Calculated properties

According to optB88-vdW, MoCl5 adsorbed on bare C54-TiSi2(001) (coverage 0.64 per nm², intact) (remark: the thin slab distorts; the surface is metastable, as it has a lower form; at best metastable, as a reacted form is lower in r2SCAN+rVV10) has a shortest Cl_ads–Ti_surf bond distance of 2.35 angstrom.

According to r²SCAN+rVV10, AlCl3 on a chlorinated rutile TiO2(110) slab with 2.6 terminal and 2.6 bridging Cl per square nanometre (associative (non-dissociative) adsorption at 0.87 nm⁻²) has a shortest Cl_ads–Ti_surf bond distance of 2.57 angstrom, a shortest Al_ads–O_surf bond distance of 1.83 angstrom and a largest Al-Cl bond length change upon adsorption of 0.192 angstrom.

At the rev-vdW-DF2 level, atomic Cl adsorbed on TiN(111), with a full layer of O in the places of the next N, and H on one O in three (coverage 1.08 per nm²) (remark: an idealized termination; a bond of the surface opens) shows a shortest Cl_ads–Ti_surf bond distance of 2.23 angstrom.

According to r²SCAN+rVV10, SiCl$_4$(ads) on clean Ti(0001) (coverage 0.84 per nm², intact) (remark: the slab's magnetism is unchecked; the slab's magnetism is probably much exaggerated; at best metastable, as a reacted form is lower in r2SCAN+rVV10) has a shortest Cl_ads–Ti_surf bond distance of 2.98 angstrom and a largest Si-Cl bond length change upon adsorption of 0.018 angstrom.